LiNbOsAl [F-43m] by r²SCAN → unscreened plasma energy of free electrons 4.82 eV, lowest plasmon 19.56 eV, sunlight absorbed by an opaque piece 49 %, daylight through a 10 nm film 24 %, mean interband ε2 from 800 to 2500 nm 15
La6BiP2S3 [C2/m] by r2SCAN+rVV10 → elastic constant (C11) 165 GPa, elastic constant (C12) 27.2 GPa, elastic constant (C13) 30.3 GPa, elastic constant (C22) 132 GPa, elastic constant (C23) 70.3 GPa, elastic constant (C33) 124 GPa
Ti6FeIr [I4/mmm] by r²SCAN → states at the Fermi level per eV per atom of its element (Ti 3d) 1.14, states at the Fermi level per eV per atom of its element (Fe 3d) 0.56, states at the Fermi level per eV per atom of its element (Ir 5d) 0.22
PdCu4Ag [Cmmm] by r²SCAN → reflectance (450 nm) 57 %, reflectance (550 nm) 63 %, reflectance (633 nm) 66 %, reflectance (650 nm) 67 %
La3Pt2Zn2Si4 [Immm] by r²SCAN → colour CIELAB (L*) 75, colour CIELAB (a*) -4, colour CIELAB (b*) 0.00, colour CIELAB (C*) 4
NiRh2Zn3 [P-3m1] by r²SCAN → volume 12.8 Å³ per atom
Zr4GeSi3 [Pm] by r²SCAN → elastic constant (C44) 141 GPa, elastic constant (C55) 94.6 GPa, elastic constant (C66) 75.2 GPa, elastic constant (C15) -0.4 GPa, elastic constant (C25) 1.6 GPa, elastic constant (C35) 2.3 GPa
Hf2TaMn3 [P6_3/mmc] by r²SCAN → states at the Fermi level per eV per atom of its element (Hf 5d) 0.79, states at the Fermi level per eV per atom of its element (Ta 5d) 0.53, states at the Fermi level per eV per atom of its element (Mn 3d) 0.56